Simulation summary

ωB97X-D3(BJ) predicts that gaseous TeHBr⁻ (doublet, anion of: bromohydridotellurium) has a Hirshfeld charge on the Te atom of -0.36 e, a Hirshfeld charge on the H atom of -0.03 e, a Hirshfeld charge on the Br atom of -0.61 e, a Hirshfeld spin population on the Te atom of 0.69, a Hirshfeld spin population on the H atom of 0.01 and a Hirshfeld spin population on the Br atom of 0.30.

ωB97X-D3(BJ) gives gaseous Te(CF3)2 (name: bis(trifluoromethyl)tellurium) a Hirshfeld charge on the Te atom of 0.16 e and a Hirshfeld charge on each trifluoromethyl ligand of -0.08 e.

ωB97X-D3(BJ) predicts that gaseous Te(SiMe3)F⁺ (doublet, cation of: fluoro(trimethylsilyl)tellurium) has a Hirshfeld charge on the Te atom of 0.68 e, a Hirshfeld charge on the trimethylsilyl ligand of 0.46 e, a Hirshfeld charge on the F atom of -0.13 e, a Hirshfeld spin population on the Te atom of 0.87, a Hirshfeld spin population on the trimethylsilyl ligand of 0.05 and a Hirshfeld spin population on the F atom of 0.08.

ωB97X-D3(BJ) predicts that gaseous TeCl(NEtMe)⁺ (doublet, cation of: chloro(ethylmethylamido)tellurium) (remark: the ion is at best metastable) has a Hirshfeld charge on the Te atom of 0.60 e, a Hirshfeld charge on the Cl atom of 0.01 e, a Hirshfeld charge on the ethylmethylamido ligand of 0.39 e, a Hirshfeld spin population on the Te atom of 0.45, a Hirshfeld spin population on the Cl atom of 0.05 and a Hirshfeld spin population on the ethylmethylamido ligand of 0.51.

ωB97X-D3(BJ) gives gaseous Te(SiH3)2⁻ (doublet, anion of: bis(silyl)tellurium) a Hirshfeld charge on the Te atom of -0.40 e, a least positive Hirshfeld charge on one silyl ligand of -0.39 e, a most positive Hirshfeld charge on one silyl ligand of -0.21 e, a Hirshfeld spin population on the Te atom of 0.34, a lowest Hirshfeld spin population on one silyl ligand of 0.05 and a highest Hirshfeld spin population on one silyl ligand of 0.61.

ωB97X-D3(BJ) gives gaseous Te(SiMe3)Cl (name: chloro(trimethylsilyl)tellurium) a Hirshfeld charge on the Te atom of 0.04 e, a Hirshfeld charge on the trimethylsilyl ligand of 0.11 e and a Hirshfeld charge on the Cl atom of -0.16 e.

ωB97X-D3(BJ) predicts that gaseous Te(OH)⁻ (singlet, anion of: hydroxotellurium) has a Hirshfeld charge on the Te atom of -0.69 e and a Hirshfeld charge on the hydroxo ligand of -0.31 e.

ωB97X-D3(BJ) predicts that gaseous TeO2Cl2⁻ (doublet, anion of: dichlorodioxotellurium) has a Hirshfeld charge on the Te atom of 0.51 e, a least positive Hirshfeld charge on one O atom of -0.49 e, a most positive Hirshfeld charge on one O atom of -0.24 e, a Hirshfeld charge on each Cl atom of -0.39 e, a Hirshfeld spin population on the Te atom of 0.01 and a lowest Hirshfeld spin population on one O atom of -0.02.

ωB97X-D3(BJ) predicts that gaseous TeEtF⁻ (doublet, anion of: ethylfluorotellurium) has a Hirshfeld charge on the Te atom of -0.28 e, a Hirshfeld charge on the ethyl ligand of -0.23 e, a Hirshfeld charge on the F atom of -0.49 e, a Hirshfeld spin population on the Te atom of 0.76, a Hirshfeld spin population on the ethyl ligand of 0.05 and a Hirshfeld spin population on the F atom of 0.18.

ωB97X-D3(BJ) predicts that gaseous TeF4⁺ (doublet, cation of: tellurium tetrafluoride) has a Hirshfeld charge on the Te atom of 1.21 e, a least positive Hirshfeld charge on one F atom of -0.06 e, a most positive Hirshfeld charge on one F atom of -0.05 e, a Hirshfeld spin population on the Te atom of 0.37, a lowest Hirshfeld spin population on one F atom of 0.04 and a highest Hirshfeld spin population on one F atom of 0.28.